* wurtzite aluminum nitride, S_N-S_N complex, in its lowest form at each charge: DD-r2SCAN (remark: the pair may not be bound; its two charges lie on unlike sites or axes; not checked against measurements) transition level above valence band (+1/0) 5.76 eV, pressure coefficient of the transition level's height above the valence band (+1/0) 10 meV/GPa, pressure coefficient of the transition level's depth below the conduction band (+1/0) 34 meV/GPa